A Ga atom (bonded to 4 O; 3.17 Å from the defect) at an O vacancy (charge +2; the missing O was bonded to 2 Ga and 1 Zn; nearest metals Ga at 2.0 Å, Zn at 2.1 Å, Zn at 2.7 Å, Ga at 3.2 Å and Ga at 3.2 Å) in a-InGaZnO (In:Ga:Zn = 2:3:1) was studied in r2SCAN (remark: such values missed their lab check; a learned potential made the glass; includes a lasting rearrangement of the glass), where its ⁷¹Ga C_Q equals 16.8 MHz and its quadrupole asymmetry parameter η equals 0.70.
A Ga atom (bonded to 4 O; 3.78 Å from the defect) at an O vacancy holding one H (charge -1; as H on metal; the missing O was bonded to 1 In, 1 Ga and 1 Zn; nearest metals Ga at 1.6 Å, In at 1.9 Å, Zn at 1.9 Å, Ga at 3.2 Å and In at 3.5 Å) in amorphous InGaZnO4 cooled from the melt at 3 K/ps was studied in r2SCAN (remark: such values missed their lab check; a learned potential made the glass; metals trap two of the electrons, and in HSE06 such forms are almost never as stable as charge +1; includes a lasting rearrangement of the glass), where its ⁷¹Ga C_Q equals 24.5 MHz and its quadrupole asymmetry parameter η equals 0.44.
A Ga atom (bonded to 4 O; 2.94 Å from the defect) at an O vacancy holding one H (charge -1; as H on metal; the missing O was bonded to 2 Ga and 1 Zn; nearest metals Ga at 1.4 Å, Zn at 1.8 Å, Ga at 2.2 Å, Ga at 3.1 Å and Ga at 3.2 Å) in amorphous gallium zinc oxide with an atomic Ga:Zn ratio of 2:1 was studied in LAK on r²SCAN geometries (remark: such values missed their lab check; a learned potential made the glass; metals trap two of the electrons), where its ⁷¹Ga C_Q equals -9.2 MHz.
A Ga atom (bonded to 4 O at 1.84 to 1.88 Å) in a-InGaZnO (In:Ga:Zn = 1:4:1) (undefected host, quenched structure no. 8) was studied in HSE06 on r²SCAN geometries (remark: such values missed their lab check; a learned potential made the glass), where its ⁷¹Ga C_Q equals 20.2 MHz.
A Ga atom (bonded to 4 O; 3.85 Å from the defect) at an O vacancy (charge +2; the missing O was bonded to 3 Ga; nearest metals Ga at 1.7 Å, Ga at 2.4 Å, Ga at 2.7 Å, Ga at 2.9 Å and Ga at 3.2 Å) in amorphous gallium zinc oxide with an atomic Ga:Zn ratio of 5:1 was studied in LAK on r²SCAN geometries (remark: such values missed their lab check; a learned potential made the glass), where its ⁷¹Ga C_Q equals 25.4 MHz.
Within r2SCAN, a Ga atom (bonded to 4 O at 1.81 to 1.86 Å) (the lower in coupling of 2 such) in amorphous indium gallium oxide with an atomic In:Ga ratio of 1:5 (undefected host, quenched structure no. 3) (remark: such values missed their lab check; a learned potential made the glass) is found to have a ⁷¹Ga C_Q of -16.7 MHz and a quadrupole asymmetry parameter η of 0.20.
A Ga atom (bonded to 4 O; 3.55 Å from the defect) at an O vacancy holding two H (charge +2; as one H on metal and a hydroxyl; the missing O was bonded to 2 In and 2 Ga; nearest metals Ga at 1.7 Å, In at 2.3 Å, In at 2.4 Å, Ga at 2.6 Å and In at 3.5 Å) in a-InGaZnO (In:Ga:Zn = 3:2:1) was studied in r2SCAN (remark: such values missed their lab check; a learned potential made the glass), where its ⁷¹Ga C_Q equals -33.7 MHz and its quadrupole asymmetry parameter η equals 0.18.
A Ga atom (bonded to 4 O; 2.52 Å from the defect) at interstitial H (charge +1; as a hydroxyl; nearest metals Ga at 2.5 Å, Ga at 2.6 Å, Ga at 2.8 Å, Ga at 2.9 Å and In at 3.1 Å) in amorphous In-Ga oxide (In:Ga = 1:2) was studied in HSE06 on r²SCAN geometries (remark: such values missed their lab check; a learned potential made the glass; includes a lasting rearrangement of the glass), where its ⁷¹Ga C_Q equals -16.6 MHz.